DFT results

Q: What does rev-vdW-DF2 give for the reaction MoF6(g) + 2 (CH3)3CNH2(g) → Mo(s) + 2 CH3C(CH2)CH3(g) + N2(g) + 6 HF(g) (remark: this method missed its lab check, putting depositions too far uphill)?
A: The electronic reaction energy is 4.51 eV, the reaction free energy with each gas at 1 bar (200 °C) is -0.15 eV, the reaction free energy with each gas at 1 bar (300 °C) is -1.03 eV and the reaction free energy with each gas at 1 bar (400 °C) is -1.91 eV.

Q: What does optB88-vdW//rev-vdW-DF2 give for the reaction Ru(CH2CHCHCH2)(PhEt)(g) + 12 O2(g) → Ru(s) + 12 CO2(g) + 8 H2(g) (PhEt: ethylbenzene) (remark: this method missed its lab check, putting depositions too far uphill)?
A: The electronic reaction energy is -47.80 eV, the reaction free energy with each gas at 1 bar (200 °C) is -52.63 eV, the reaction free energy with each gas at 1 bar (300 °C) is -53.41 eV and the reaction free energy with each gas at 1 bar (400 °C) is -54.21 eV.

Q: What does RPBE//rev-vdW-DF2 give for the reaction Rh(CH2CHCH2)3(g) + 18 HCOOH(g) → Rh(s) + 27 CO(g) + 33/2 H2(g) + 9 H2O(g) (remark: this method missed its lab check, putting depositions too far uphill)?
A: The electronic reaction energy is 23.45 eV, the reaction free energy with each gas at 1 bar (200 °C) is -3.81 eV, the reaction free energy with each gas at 1 bar (300 °C) is -8.49 eV and the reaction free energy with each gas at 1 bar (400 °C) is -13.19 eV.

Q: What does RPBE//rev-vdW-DF2 give for the reaction Ir(acac)3(g) + 69/4 O2(g) → Ir(s) + 15 CO2(g) + 21/2 H2O(g) (acac: acetylacetonate) (remark: this method missed its lab check, putting depositions too far uphill)?
A: The electronic reaction energy is -71.38 eV, the reaction free energy with each gas at 1 bar (200 °C) is -75.85 eV, the reaction free energy with each gas at 1 bar (300 °C) is -76.82 eV and the reaction free energy with each gas at 1 bar (400 °C) is -77.80 eV.